Simulation summary

| formula | method | remark | result | lab value |
|---|---|---|---|---|
| Fd-3m LaRu$_2$(110) deposited on C2/m SrBi$_2$O$_4$(100) | r2SCAN+rVV10 with HSE06 band edges | this method failed a lab check: a barrier's change between two metals on one substrate | electron barrier 0.386 eV; hole barrier 3.15 eV | - |
| Fm-3m Al(100) deposited on P-42m AgIn$_5$Se$_8$(001) | r2SCAN+rVV10 with HSE06 band edges | this method failed a lab check: a barrier's change between two metals on one substrate | electron barrier -0.0965 eV; hole barrier 1.28 eV | - |
| CaSi contact on BP(110) | r2SCAN with HSE06 band edges | this method failed a lab check: a barrier's change between two contacts on one III–V crystal; this method failed a lab check: a barrier's change between two nitrides or other such compounds on Si or Ge | electron barrier 1.06 eV; hole barrier 0.885 eV | - |
| Fm-3m Al(100) deposited on Pm-3m SrMnO$_3$(100) | r2SCAN+rVV10 with HSE06 band edges | this method failed a lab check: a barrier's change between two metals on one substrate | electron barrier 0.00900 eV; hole barrier 1.94 eV | - |
| Fm-3m Ca(100) deposited on Fm-3m CaS(100) | r2SCAN+rVV10 with HSE06 band edges | this method failed a lab check: a barrier's change between two metals on one substrate | electron barrier 0.201 eV; hole barrier 3.19 eV | - |
| Im-3m W(110) on Fd-3m MgAl2O4(110) | r2SCAN+rVV10 with HSE06 band edges | this method failed a lab check: a barrier's change between two metals on one substrate | electron barrier 3.00 eV; hole barrier 4.27 eV | - |
| Pm-3m Sc3InN(100) on Fm-3m KCl(100) | r2SCAN+rVV10 with HSE06 band edges | this method failed a lab check: a barrier's change between two metals on one substrate | electron barrier 0.860 eV; hole barrier 5.73 eV | - |
| P6$_3$/mmc Cd(10-11) deposited on Fm-3m CaO(100) | r2SCAN+rVV10 with HSE06 band edges | this method failed a lab check: a barrier's change between two metals on one substrate | electron barrier 2.11 eV; hole barrier 3.20 eV | - |
| Tb contact on BP(110) | r2SCAN with HSE06 band edges | this method failed a lab check: a barrier's change between two contacts on one III–V crystal; this method failed a lab check: a barrier's change between two nitrides or other such compounds on Si or Ge; 4f levels left out | electron barrier 1.45 eV; hole barrier 0.495 eV | - |
| Fm-3m Ag(100) deposited on Fm-3m K$_2$Te(111), lattice match 3 | r2SCAN+rVV10 with HSE06 band edges | this method failed a lab check: a barrier's change between two metals on one substrate | electron barrier 0.616 eV; hole barrier 2.17 eV | - |
| YSi on Si(110), with segregated As | r2SCAN with HSE06 band edges | this method failed a lab check: a barrier's change on adding atoms | electron barrier 0.450 eV; hole barrier 0.669 eV | - |
| Sc$_3$Si$_5$ contact on AlSb(110) | r2SCAN with HSE06 band edges | this method failed a lab check: a barrier's change between two contacts on one III–V crystal; this method failed a lab check: a barrier's change between two nitrides or other such compounds on Si or Ge | electron barrier 0.737 eV; hole barrier 0.835 eV | - |
| Cmcm CaAg(010) deposited on Fm-3m LiF(100) | r2SCAN+rVV10 with HSE06 band edges | this method failed a lab check: a barrier's change between two metals on one substrate | electron barrier 3.74 eV; hole barrier 8.10 eV | - |
| P4$_2$/mnm RuO$_2$(110) deposited on P-4m2 InGaAs$_2$(100) [zincblende (110)] | r2SCAN+rVV10 with HSE06 band edges | this method failed a lab check: a barrier's change between two metals on one substrate | electron barrier 0.265 eV; hole barrier 0.294 eV | - |
| Mo(110) on TiO2-ended BaTiO3(001) (cubic perovskite structure) | r2SCAN+rVV10 with HSE06 band edges | - | electron barrier 0.0745 eV | - |
| P6$_3$/mmc Ti(0001) deposited on P6$_3$mc ZnO(11-20) | r2SCAN+rVV10 with HSE06 band edges | this method failed a lab check: a barrier's change between two metals on one substrate | electron barrier -0.132 eV; hole barrier 2.65 eV | - |
| Na contact on Ge(100) | r2SCAN with HSE06 band edges | - | electron barrier 0.477 eV; hole barrier 0.175 eV | - |
| Sc on GaP(001) | r2SCAN with HSE06 band edges | this method failed a lab check: a barrier's change between two contacts on one III–V crystal; this method failed a lab check: a barrier's change between two nitrides or other such compounds on Si or Ge | electron barrier 0.745 eV; hole barrier 1.49 eV | - |
| Pd(001)/SiO$_2$(0001) (quartz type) interface | r2SCAN+rVV10 with HSE06 band edges | - | electron barrier 2.75 eV | Pd on SiO2 (amorphous): Schottky barrier for electrons = 4.2 eV (film) |
| Fm-3m Pt(110) deposited on Cmc2$_1$ Ge$_2$ON$_2$(110) | r2SCAN+rVV10 with HSE06 band edges | this method failed a lab check: a barrier's change between two metals on one substrate | electron barrier 2.22 eV; hole barrier 2.24 eV | - |
| monolayer WSe2 on Ti(11-20) | r2SCAN+rVV10 with HSE06 band edges | the sheet didn't stay whole; this method failed a lab check: a barrier's change between two contacts, against spectra | electron barrier 0.669 eV; hole barrier 1.08 eV | - |
| P6$_3$/mmc Ti$_2$InN(0001) deposited on Fm-3m Rb$_2$O(111) | r2SCAN+rVV10 with HSE06 band edges | this method failed a lab check: a barrier's change between two metals on one substrate | electron barrier 2.01 eV; hole barrier 0.736 eV | - |
| Os contact on GaSb(110) | r2SCAN with HSE06 band edges | this method failed a lab check: a barrier's change between two contacts on one III–V crystal; this method failed a lab check: a barrier's change between two nitrides or other such compounds on Si or Ge | electron barrier 0.136 eV; hole barrier 0.401 eV | - |
| 1L-SnO/NbN(100) | r2SCAN+rVV10 with HSE06 band edges | the sheet didn't stay whole; this method failed a lab check: a barrier's change between two contacts, against spectra | electron barrier 1.42 eV; hole barrier 2.57 eV | - |
| Fm-3m Ag(100) deposited on I-42d CuBS$_2$(110) | r2SCAN+rVV10 with HSE06 band edges | this method failed a lab check: a barrier's change between two metals on one substrate | electron barrier 1.09 eV; hole barrier 1.65 eV | - |
| I4/mmm In(101) on Fd-3m ZnAl2O4(111) | r2SCAN+rVV10 with HSE06 band edges | this method failed a lab check: a barrier's change between two metals on one substrate | electron barrier 2.29 eV; hole barrier 3.75 eV | - |
| Al contact on BeTe(110) | r2SCAN with HSE06 band edges | this method failed a lab check: a barrier's change between two contacts on one III–V crystal; this method failed a lab check: a barrier's change between two nitrides or other such compounds on Si or Ge | electron barrier 1.22 eV; hole barrier 1.19 eV | - |
| ZrGe$_2$ contact on In$_2$AsP(110) | r2SCAN with HSE06 band edges | this method failed a lab check: a barrier's change between two contacts on one III–V crystal; this method failed a lab check: a barrier's change between two nitrides or other such compounds on Si or Ge | electron barrier -0.271 eV; hole barrier 1.02 eV | - |
| Fm-3m Al(111) deposited on R-3m RbLuS$_2$(10-14) | r2SCAN+rVV10 with HSE06 band edges | this method failed a lab check: a barrier's change between two metals on one substrate | electron barrier 0.906 eV; hole barrier 2.33 eV | - |
| Fm-3m ScSe(100) on Fm-3m Rb2Se(110) | r2SCAN+rVV10 with HSE06 band edges | this method failed a lab check: a barrier's change between two metals on one substrate | electron barrier 0.168 eV; hole barrier 2.46 eV | - |
| Mo(110)/wolframite-structured InTaO$_4$(010) interface | r2SCAN+rVV10 with HSE06 band edges | - | electron barrier 1.07 eV | - |
| Im-3m Fe(110) deposited on Pnma P$_2$O$_5$(100) | r2SCAN+rVV10 with HSE06 band edges | this method failed a lab check: a barrier's change between two metals on one substrate | electron barrier 0.829 eV; hole barrier 6.78 eV | - |